DFT results

* BaPtZn3 [Cmc2_1], (010) face, 18.0 Å thick film: DFT-PBEsol density of states within about 0.2 eV of the Fermi level 0.490 states/eV per atom
* Al2BaGe2 [I4/mmm], (101) face, 4.0 Å thick film: DFT (LDA) density of states within about 0.2 eV of the Fermi level 0.220 states/eV per atom
* ScGe2 [Cmcm], (001) surface, 7.6 Å film: BEEF-vdW density of states within about 0.2 eV of the Fermi level 0.545 states/eV per atom
* VWMoGe6 [Fmm2], (100) surface, 4.6 Å film: MS0 density of states within about 0.2 eV of the Fermi level 0.647 states/eV per atom
* Co2CuHf3 [P4/mmm], (110) face, 8.9 Å thick film: DFT-r2SCAN density of states within about 0.2 eV of the Fermi level 0.770 states/eV per atom
* La3Bi2Se, (10-10) film, about 12 Å thick (on the ordered crystal's own axes), with Mo for the outermost Bi: optPBE-vdW density of states within about 0.2 eV of the Fermi level 0.797 states/eV per atom, spin polarisation near the Fermi level -13.90 %, largest spin moment on one atom 0.657 μB
* Au3Sr [R-3m]: AM05 density of states within about 0.2 eV of the Fermi level 0.315 states/eV per atom, mean Fermi velocity 8.778 10⁵ m/s
* F4MgPd, film with its surfaces parallel to the (010) planes, film thickness ca. 13 Å, Miller indices {110} referred to the underlying tetragonal lattice: DFT-r2SCAN density of states within about 0.2 eV of the Fermi level 0.442 states/eV per atom
* CuHfMgNi [F-43m]: DFT-PBEsol density of states within about 0.2 eV of the Fermi level 0.715 states/eV per atom, mean Fermi velocity 4.332 10⁵ m/s, shear modulus (Hill average) 53.21 GPa, Young's modulus (Hill average) 140.0 GPa, elastic constant C11 177.5 GPa, elastic constant C12 101.4 GPa
* BaGe2MgPt [I-4m2]: HSE03 density of states within about 0.2 eV of the Fermi level 0.346 states/eV per atom
* FN5Y6 [C2/m], (010) face, 10.3 Å thick film: DFT-r2SCAN density of states within about 0.2 eV of the Fermi level 0.200 states/eV per atom
* V3C2 [Cmcm], (010) surface, 4.6 Å film: DFT-PBEsol density of states within about 0.2 eV of the Fermi level 0.813 states/eV per atom
* WRh3 [Pmmn], (100) surface, 4.3 Å film: DFT-HSE06 density of states within about 0.2 eV of the Fermi level 0.768 states/eV per atom
* RuCuZn2 [R-3m], (11-20) surface, 13.4 Å film: HSEsol density of states within about 0.2 eV of the Fermi level 0.311 states/eV per atom
* AsCuGeS [R3m]: DFT-PBEsol density of states within about 0.2 eV of the Fermi level 0.087 states/eV per atom, shear modulus (Hill average) 35.92 GPa, Young's modulus (Hill average) 93.47 GPa, elastic constant C11 132.3 GPa, elastic constant C12 61.17 GPa, elastic constant C13 40.09 GPa
* CaGaInLa [F-43m]: DFT-r2SCAN density of states within about 0.2 eV of the Fermi level 0.635 states/eV per atom, mean Fermi velocity 5.627 10⁵ m/s